DFT results

r2SCAN-D4//ωB97X-D3(BJ) run on the gas-phase dissociative electron attachment e⁻ + SiO(OH)2 → Si(OH)2 + O⁻ (remark: not checked against measurements) finished: thermochemical threshold energy at 0 K = 4.39 eV
HSE06 on r2SCAN geometries run on amorphous indium-zinc oxide (1:1 In:Zn), In atom (bonded to 6 O; 3.43 Å from the defect) at an O vacancy (charge 0; the missing O was bonded to 2 In and 2 Zn; nearest metals Zn at 1.6 Å, In at 2.0 Å, Zn at 2.1 Å, In at 2.3 Å and Zn at 3.4 Å) (remark: such values missed their lab check, which had only other elements; a learned potential made the glass; it may ionize in a larger cell) finished: quadrupole coupling C_Q of ¹¹⁵In = 202 MHz
r2SCAN meta-GGA run on •Si≡C3 defect near the SiO2/4H-SiC(1-100) interface, 0.3 Å into the 4H-SiC from interface 1 (remark: one site in one model; the same calculation in HSE06 failed its lab check) finished: transition level above valence band of 4H-SiC (+1/0) = 1.09 eV, transition level above valence band of 4H-SiC (0/-1) = 2.54 eV
rev-vdW-DF2 run on reaction Ru(PhEt)(chd)* + O* → Ru(chd)* + cyclo[C(CH2CH3)CH(O)CHCHCHCH]* on Ru(10-15), PhEt: ethylbenzene, chd: 1,3-cyclohexadiene (remark: this method puts whole depositions too far uphill; a bond is so stretched that an adsorbate may be little more than its pieces) finished: reaction energy (each species adsorbed separately) = 0.84 eV